{"compound": "Hg1 S2 Se1 Zn2", "space_group": "P3m1, #156", "method": "DFT (LDA)", "elastic constant C44 [GPa]": 22.13, "Poisson's ratio (Hill average)": 0.343, "longitudinal speed of sound in a polycrystal [km/s]": 4.156, "transverse speed of sound in a polycrystal [km/s]": 2.031, "elastic Debye temperature [K]": 244.2}
{"compound": "CdI2-type tin(IV) selenide", "method": "DFT (LDA)", "electron effective mass [m_e]": 0.34, "observed": "electron mass 0.4 m_e (single crystal, effective mass, n-type, uncertainty 0.2)"}
{"compound": "Ru1 Sn2", "space_group": "Fm3̄m, #225", "method": "DFT (PBEsol)", "elastic constant C44 [GPa]": 27.29, "Poisson's ratio (Hill average)": 0.388, "longitudinal speed of sound in a polycrystal [km/s]": 4.188, "transverse speed of sound in a polycrystal [km/s]": 1.794, "elastic Debye temperature [K]": 218.8}
{"compound": "Hg1 Pb3 Se4", "space_group": "P4/mmm, #123", "method": "vdW-DF3-opt2", "theoretical band gap [eV]": 0.00}
{"compound": "Al8 Cd1", "space_group": "I4/mmm, #139", "method": "PET-MAD-S 1.6 (machine-learned potential)", "formation energy [eV/atom]": 0.06}
{"compound": "bcc gallium", "space_group": "Im3̄m, #229", "method": "hybrid DFT (HSE06)", "theoretical band gap [eV]": 0.00, "observed": "Ga (Cmce): band gap 0 eV (a metal, no gap)"}
{"compound": "Ba1 Cu4 Sb2", "space_group": "R3̄m, #166", "method": "DFT (PBEsol)", "density of states within about 0.2 eV of the Fermi level [states/eV per atom]": 0.364}
{"compound": "Al1 B1 N1 Sb1", "space_group": "P3m1, #156", "system": "under an applied pressure of 6 GPa", "method": "rev-vdW-DF2", "volume [Å³/atom]": 14.1}